Computed values

| Compound | Case | Method | Remark | ⁶⁷Zn quadrupolar coupling constant C_Q [MHz] |
|---|---|---|---|---|
| InGaZnO4 with an amorphous structure | Zn atom (bonded to 5 O; 3.45 Å from the defect) at interstitial H (charge -1; as a hydroxyl; nearest metals Ga at 2.4 Å, Ga at 2.5 Å, Zn at 2.8 Å, Ga at 2.9 Å and Ga at 3.1 Å) | LAK on r²SCAN geometries | such values missed their lab check; a learned potential made the glass; metals trap two of the electrons, and in HSE06 such forms are almost never as stable as charge +1 | 24.2 |